DFT results

rhombohedral Ge₇Si₃ in R3m, (10-10) biaxial strain, ε_∥ = +1.6%, ε_⊥ = 0 / GFN1-xTB (tight binding) (remark: doubtful: the gap is so narrow that the bands may be inverted) / m_e* 0.35 m₀
monoclinic Ge₃SiO₈ in P2/m / PW91 / m_e* 0.29 m₀
trigonal CsSbP₂O₈ in P-3 / r2SCAN meta-GGA / m_e* 1.05 m₀
orthorhombic In₂GaP₃ in Imm2, +1.6% uniaxial deformation along [010] / DFT (PBE) / m_e* 0.07 m₀
orthorhombic GeSi₂O₆ in C222 / GLLB-SC / m_e* 0.59 m₀
beta-silicon nitride, sheared by +2.25% between the [11-20] and [1-100] axes / GFN1-xTB (tight binding) / m_e* 1.27 m₀; vs measured: Si3N4 (amorphous): electron mass = 0.5 m_e (film, approximate value)
cubic lead hafnate / r2SCAN meta-GGA / m_e* 0.29 m₀
YSc2InN4 in I4/mmm / DFT (PBEsol) / m_e* 0.32 m₀